First-principles data

Mg$_3$SnS$_4$ (space group No. 123), +1.8% shear, axes [100] and [001] by r2SCAN-L -> density of states within about 0.2 eV of the Fermi level 0.019 states/eV per atom, energy relative to the unstrained cell 0.746 meV/atom, shear stress 0.686 GPa
Hf$_2$InB$_2$ (space group No. 65) by GGA-PBEsol -> density of states within about 0.2 eV of the Fermi level 0.308 states/eV per atom, shear modulus (Hill average) 84.92 GPa, Young's modulus (Hill average) 207.6 GPa, Drude plasma energy (mean over directions) 4.356 eV, resistivity times mean free path, ρλ (mean over directions) 16.01 10⁻¹⁶ Ω m², Poisson's ratio (Hill average) 0.223
TiAgAl$_3$ (space group No. 156) by r2SCAN+rVV10+SOC -> density of states within about 0.2 eV of the Fermi level 0.583 states/eV per atom
Mg$_3$Sc$_3$Zn$_2$Al (space group No. 189) by MS0 (remark: doubtful) -> density of states within about 0.2 eV of the Fermi level 0.646 states/eV per atom